rhombohedral LiNdSe2 (R-3m) (element: Li) was studied in PBEsol, harmonic, where its root-mean-square displacement of Li along one axis at 298 K by PBEsol equals 0.198 Å.